Calculated properties

argutite (germanium(IV) oxide), substitutional Nb on the Ge site, in its lowest form at each charge | HSE06 (remark: the supercell may bias an open shell's anisotropy; not checked against measurements) | (+1/0) charge transition level above the VBM at -1.5% hydrostatic volume change: 2.914 eV | (+1/0) charge transition level above the VBM at +1.5% hydrostatic volume change: 2.881 eV | Fermi level above EV at which the stable charge state changes between +1 and 0, with -2% biaxial strain in the (001) plane: 2.860 eV | Fermi level above EV at which the stable charge state changes between +1 and 0, with +2% biaxial strain in the (001) plane: 2.986 eV | defect level E(+1/0) − Ev, uniaxially stressed along [100] to -1% strain: 2.895 eV | defect level E(+1/0) − Ev, uniaxially stressed along [100] to +1% strain: 2.912 eV
gas-phase ligand-exchange reaction NbI₅ + BCl₃ → NbClI₄ + BCl₂I | transition-state theory with Eckart tunneling on ωB97M-V//ωB97X-D3(BJ) (remark: not checked against measurements) | log10(k∞/cm³ molecule⁻¹ s⁻¹) at 100 °C: -18.3 | log10(k∞/cm³ molecule⁻¹ s⁻¹) at 200 °C: -17.6 | log10(k∞/cm³ molecule⁻¹ s⁻¹) at 300 °C: -17.1 | log10(k∞/cm³ molecule⁻¹ s⁻¹) at 400 °C: -16.8
a-InGaZnO (In:Ga:Zn = 5:1:6), Zn atom (bonded to 4 O; 3.52 Å from the defect) at interstitial H (charge +1; as a hydroxyl; nearest metals Zn at 2.4 Å, Ga at 2.5 Å, In at 2.7 Å, In at 2.7 Å and In at 3.0 Å) | r2SCAN (remark: such values missed their lab check; a learned potential made the glass; includes a lasting rearrangement of the glass) | ⁶⁷Zn quadrupolar coupling constant C_Q: 17.4 MHz | quadrupole asymmetry parameter η: 0.74
Si(100)-(2×1), with one H on each dimer atom, C atom (in C8H18N2Ni; bonded to H, N and 2 C; one of 2 alike) of the adsorbed product of the step Si-H* + Ni(iPr-amd)2 → Si-Ni(iPr-amd)* + HiPr-amd (iPr-amd = N,N'-diisopropylacetamidinato), coverage 0.85 per nm² | r²SCAN ΔSCF on r²SCAN+rVV10 geometries (remark: not checked against measurements; the product may have lower forms) | ΔEB(C 1s) relative to C bound to 4 H in CH₄(g): -0.25 eV | C 1s initial-state shift vs. C bound to 4 H in CH₄(g): 2.26 eV | C 1s core-level shift minus its initial-state part, relative to C bonded to 4 H in gas-phase CH₄: -2.51 eV
rutile magnesium difluoride [P4₂/mnm], substitutional Br on the F site, with the pure elements as reservoirs | rev-vdW-DF2 with HSE06 band edges (remark: not checked against measurements) | formation energy with the Fermi level at midgap: 5.70 eV | most stable charge state with the Fermi level at midgap: 0.00 e
Ge on Si's site near the interface of HfO2/SiO2 on Si(001), 1.2 Å into the amorphous SiO2 from interface 2, the first interface of SiO2 with HfO2, at a site bonded to 4 O | HSE06 (remark: one site in one model; this method missed its lab check) | isotropic Ge-73 hyperfine coupling constant of the atom with the largest spin density, charge state -1: -479.0 MHz
a-InGaZnO (In:Ga:Zn = 3:2:1), Zn atom (neighbours O at 1.87, 1.91 and 2.03 Å; nearest metal Zn at 3.13 Å; 2.4 Å from the defect) at interstitial H (charge +1; as a hydroxyl; nearest metals Zn at 2.4 Å, In at 2.6 Å, Zn at 2.8 Å, Ga at 3.2 Å and Ga at 3.4 Å) | HSE06 ΔSCF on r²SCAN geometries (remark: not checked against measurements; a learned potential made the glass; without the cell's charged background, about 0.2 eV higher per unit of positive charge) | Zn 2p BE shift vs. mean Zn BE of the defect-free film: 0.69 eV
amorphous SiOCN with 11% H (modelled as Si40O40N18C10H14), reaction Si-O + CH3OH → Si-OCH3 + H-O of one molecule with one Si-O bond, at one 1.68 Å bond picked for a low product, with the attacked Si bonded to 2 O, 1 N and 1 C, and the leaving O to 2 Si at an angle of 153° to the bond | rev-vdW-DF2 on r²SCAN+rVV10 geometries (remark: barely checked against measurements; the glass is a bond-switching model; probably about 0.2 eV too low, to judge by coupled cluster on molecules) | transition-state energy relative to the gas-phase molecule and pristine glass: 0.79 eV | ΔE‡ relative to the molecule's lowest minimum beside the bond: 1.51 eV
wurtzite beryllium monoxide [P6₃mc], interstitial H atom neighboring an interstitial H atom, charge 0, C3v symmetry, local vibrational mode: the 3rd highest of 3, mainly a rattling of the whole H2 molecule | PBEsol at r²SCAN's lattice | vibrational frequency in the harmonic approximation: 1165 1/cm
amorphous In-Ga-Zn oxide (In:Ga:Zn = 1:1:4), H atom (neighbours Zn at 1.71 Å (which has 3 O), Zn at 1.75 Å (3 O), In at 2.30 Å (2 O); nearest O at 2.82 and 2.95 Å) at an O vacancy holding one H (charge 0; as H on metal; the missing O was bonded to 1 In and 2 Zn; nearest metals Zn at 1.8 Å, Zn at 1.9 Å, In at 2.5 Å, Zn at 2.8 Å and In at 3.0 Å) | HSE06 on r²SCAN geometries (remark: not checked against measurements; a learned potential made the glass; this form is never the stable one in HSE06) | ¹H a_iso: 89 MHz | ¹H A-tensor principal value (smallest by absolute value): 85.0 MHz | intermediate-magnitude principal value of the ¹H hyperfine tensor: 86.0 MHz | strongest principal hyperfine coupling to the hydrogen-1 nucleus: 96.0 MHz
oxygen vacancy with incorporated hydrogen near the interface between amorphous La₂O₃ and the amorphous SiO₂ beneath it, 0.3 Å into the amorphous SiO2 from interface 1 | HSE06 (remark: one site in one model; includes a wider rearrangement of the stack; its depth differs with its charge; not checked against measurements) | E_bind (> 0 if bound) relative to interstitial H 3.5 Å into amorphous SiO₂, EF at CBM (a-La₂O₃): 0.25 eV
amorphous InGaZnO4 (cooled at 270 K/ps), Zn atom (with a share of the trapped electrons; neighbours O at 1.90, 1.96 and 2.00 Å; nearest metal Ga at 2.53 Å; 1.83 Å from the defect) at an O vacancy with one H 2.1 Å away (charge -1; as H on metal; the missing O was bonded to 1 Ga and 3 Zn; the metals nearest to the vacant site are Ga at 1.7 Å, Zn at 1.8 Å, Zn at 2.0 Å, Zn at 2.6 Å and Zn at 2.7 Å) | r2SCAN (remark: a learned potential made the glass; it may ionize in a larger cell; metals trap two of the electrons, and in HSE06 such forms are almost never as stable as charge +1; includes a lasting rearrangement of the glass) | change in atomic-sphere s occupancy Δns (same atom, with the defect minus without): 0.07
Ho-doped monoclinic ZrO₂ (P21/c) with Ho on 18.8% of cation sites and charge-compensating vacancies on 4.69% of O sites, stress-free, one quasi-random Zr26Ho6O61 cell | r²SCAN+rVV10 | mean Born effective charge on Ho atoms: 3.90 e | mean Born effective charge on Zr atoms: 5.20 e | mean Born effective charge on O atoms: -2.60 e
gaseous SnMe, name: methyltin | binary-encounter-Bethe (BEB) theory on G0W0 levels//ωB97X-D3(BJ) (remark: not checked against measurements) | Maxwellian EII rate coefficient at kT_e = 2 eV: 1.4e-15 m³/s | Maxwellian EII rate coefficient at kT_e = 3 eV: 6.2e-15 m³/s | Maxwellian EII rate coefficient at kT_e = 5 eV: 2.5e-14 m³/s | Maxwellian EII rate coefficient at kT_e = 10 eV: 8.9e-14 m³/s
IrCl₃ adsorbed on Ir(111) already carrying 7.8 NH adsorbates per square nanometre, 1.03 nm² cell | RPBE//rev-vdW-DF2 (remark: the same calculation in rev-vdW-DF2 missed its lab check on clean surfaces; the layer rearranges into a higher form than its reference, and a lower one may exist; an adsorbed state may be short-lived; the layer has a lower arrangement that the search missed) | adsorption energy (negative values indicate binding): -2.36 eV
borosilicate glass with four B to 15 Si (modelled as Si30B8O72), one He atom, at one cell's bottleneck, in a ring of 8 Si, 2 B and 10 O atoms, centred 2.48 Å from the nearest atom of the undisturbed glass, closest contact He to O 2.55 Å | transition-state theory on r²SCAN+rVV10 (remark: not checked against measurements; the glass is a bond-switching model; uncertain by an order of magnitude or more; a real film may be far more permeable) | log10 of that cell's dilute-gas permeability in mol/(m s Pa) at 25 °C: -14.1 | log10 of that cell's dilute-gas permeability in mol/(m s Pa) at 200 °C: -13.5 | log10 of that cell's dilute-gas permeability in mol/(m s Pa) at 400 °C: -13.2 | log10 of that cell's dilute-gas permeability in mol/(m s Pa) at 900 °C: -12.8
P incorporated interstitially just under the mixed Si–Ti termination of TiSi(210), axes b < c < a, 1.0 P atoms/nm², most stable site up to 2.15 Å deep | rev-vdW-DF2 (remark: metastable, as a structure with a displaced host atom lies over 1 eV lower) | P height above the topmost atoms of the clean surface: -1.39 Å | shortest P–Ti distance: 2.22 Å | shortest P–Si distance: 2.33 Å | Bader charge on P: -1.44 e
alpha-quartz silicon(IV) oxide, substitutional S on the O site neighboring substitutional Sn on the Si site, charge +3, spin 1/2, about C1 symmetry, nucleus: S with 2 O at 1.55 Å, part of the defect and with the most spin | HSE06 (remark: the sign means little, as η is near 1) | ³³S NQCC: -31.6 MHz | η: 0.91
Ar at the Σ13 (431) symmetric tilt grain boundary about [1̄11] in bcc Mo, substituting on the most open Mo site, one solute atom per 1.01 nm² | r2SCAN (remark: this method missed its lab check) | segregation energy from substitutional solution in bulk molybdenum (negative when the solute is bound): -1.92 eV
antiparallel CdCl₂/ZrSe₂ heterobilayer with AbC AcB stacking (CdCl₂ on top), sites lettered from the bottom, anions in capitals, strained to a common lattice | LDA (remark: not checked against measurements) | interlayer distance between facing atomic planes: 2.899 Å | potential step (top vacuum minus bottom vacuum): 100.4 mV | interlayer shear frequency ωS in the rigid-layer model: 16.9 1/cm | interlayer breathing mode frequency in the rigid-layer approximation: 33.5 1/cm
monoclinic ZrO2 [P21/c], Pt on Zr's site, charge -3, spin 1/2, about C1 symmetry, nucleus: O with 2 Zr at 1.97 to 2.06 Å and 1 Pt at 2.21 Å, 2.21 Å from the atom with the most spin | HSE06 (remark: this charge is never the stable one) | l = 1 component of the spin population in the atom's PAW sphere: 0.052 electrons
hexagonal BN (boron nitride) [P6₃mc], wurtzite structure, in shear on (0001) along [1-100], other stresses relaxed | r2SCAN | modulus of rigidity at low strain: 350 GPa
amorphous In-Ga-Zn oxide (In:Ga:Zn = 1:4:1), O atom (neighbours Ga at 1.92 Å (which has 4 O), Zn at 1.95 Å (4 O), Ga at 2.00 Å (5 O), Ga at 2.01 Å (4 O); 2.87 Å from the defect) at an O vacancy (charge 0; the missing O was bonded to 2 Ga; nearest metals Ga at 1.7 Å, Ga at 1.7 Å, Zn at 2.7 Å, Ga at 2.9 Å and Zn at 3.1 Å) | r2SCAN (remark: such values missed their lab check; a learned potential made the glass) | ¹⁷O C_Q: -2.02 MHz | quadrupole asymmetry parameter η: 0.24
reaction Ru(C2H5)Cp(CO)2* + H* → Ru(C2H5)(CO)2* + CpH* on Ru(10-11) | RPBE//rev-vdW-DF2 (remark: the saddle is only one stage's, and another may be higher; DFT didn't follow the whole path) | ΔE‡ from the separately adsorbed reactants: 0.91 eV
clean (112̄0) surface of the 4H polytype of SiC, surface C atom (bonded to 3 Si, and to Hf of the adsorbate; level with the adsorbate-free surface's top heavy atom) beside intact adsorbed Hf(NMe2)4, coverage 0.93 per nm² | r²SCAN+rVV10 (remark: partly dissociated, with a bond stretched by over 18%) | smallest bonded C–Si distance: 1.82 Å | max. C-Si bond distance: 1.90 Å | carbon–hafnium bond distance to the adsorbate: 2.18 Å
reaction Rh(hfac)(CO)2* → Rh(CO)2* + hfac* on Rh(111) precovered with 4.5 C2H5 per nm², 1.57 nm² cell, hfac: hexafluoroacetylacetonate | harmonic transition-state theory on RPBE//rev-vdW-DF2 (remark: may be too fast, as any rise to the separated fragments isn't counted) | decadic logarithm of the reactive sticking coefficient at 300 °C in the absence of blocking by the layer: -42.9
cubic SrTiO₃ (Pm-3m) with W at 12.5% of the Ti positions and a dopant density of 2.1 × 10²¹ /cm³, periodic array of neutral dopants, at the undoped r2SCAN lattice, no spin-orbit coupling | HSE06 on r²SCAN geometries (remark: not checked against measurements) | mean energy of the lowest W d majority-channel level in the conduction band above the VB edge: 3.51 eV | lower band edge of the lowest majority-channel W d resonance in the conduction band with respect to the VBM: 3.48 eV | upper edge of the lowest majority-spin W d band in the conduction band, above the VBM: 3.53 eV | occupancy of the lowest majority-spin W d level in the conduction band: 97 % | localisation on the W atom of the lowest majority-spin W d band in the conduction band: 36 %
aminated m-HfO₂(001) surface with 3.8 bridging NH₂ and 3.8 bridging OH groups per nm², following uptake of 5.7 HF molecules per nm², reaction HF(g) → HF(surface, split or whole), 1.05 nm² cell | HSE06//r²SCAN+rVV10 (remark: not checked against measurements; a rebuilt layer, which a real surface needn't reach; the starting surface has a lower form) | average reaction energy from zero to this coverage: -1.67 eV | average ΔE of reaction over the coverage range from 3.8 per nm² to the present coverage: -0.97 eV
decomposition of chemisorbed or physisorbed CH₃N(CH₂)CH₂CH₂N(CH₃)CH₃ to surface-bound CH₃N(CH₃)CH₂CH₂N(CH₂)CH₂ and H on Co/Si-terminated CoSi₂(110) | RPBE//rev-vdW-DF2 (remark: not checked against measurements) | reaction energy with each species adsorbed separately: 0.33 eV
tetragonal IrO₂ (iridium(IV) oxide) [P4₂/mnm], interstitial vanadium diffusion | PBEsol on r²SCAN geometries (remark: not checked against measurements) | migration barrier Em (∥ [001]): 0.20 eV | 3D migration barrier: 1.51 eV | transition-state solution energy of V, highest saddle, vs. elemental bulk V: 0.32 eV
HfO2 on Ge(001), added F atom (bonded to 1 Ge at 1.78 Å; 0.9 Å into the amorphous HfO2 from the interface) at a Ge dangling bond (backed by three Ge) with added F (charge 0; 0.1 Å into the amorphous HfO2 from the interface) in a stack | HSE06 ΔSCF (remark: atoms' shifts narrowly missed their lab check; one small model of the interface; includes a wider rearrangement of the stack; atoms move off their sites) | F 1s peak position in binding energy (zero at the Ge VBM, one-point experimental calibration): 683.18 eV
2H-aluminium nitride, substitutional P on the Al site, net spin 0 μB at charge 0 and 1 μB at charge -1 | DD-r²SCAN (remark: one charge is never the lowest (negative U)) | acceptor level (0/−1) above Ev: 5.36 eV | acceptor level (0/−1) below Ec: 1.28 eV